First-principles data

PET-OMat-S+D3(BJ) (machine-learned potential) gives Zr2Sn3Se10 (space group C2/m) (remark: without LO-TO splitting) a highest-frequency Γ mode without LO–TO splitting of 248 cm-1.
PET-OMat-S (machine-learned potential) predicts that Ba2HfS2Se2 (space group I4/mmm) (remark: without LO-TO splitting) has a highest-frequency Γ mode without LO–TO splitting of 324 cm-1.